Computed values

## cassiterite (SnO₂), at 8 GPa
HSE06@PBE results
theoretical band-gap energy: 2.99 eV
experiment: SnO2 (P42/mnm) at ambient pressure: band gap 3.6 eV (bulk)

## ordered GaP₀.₂As₀.₈ in Cm, monoclinic, on the lattice of In5PAs4
HSE03 results
theoretical band-gap energy: 0.00 eV
experiment: GaP0.2As0.8 (alloy, F-43m): band gap 1.67 eV (polycrystal, 1e+17 carriers per cm³, 300 K, direct, electroreflectance)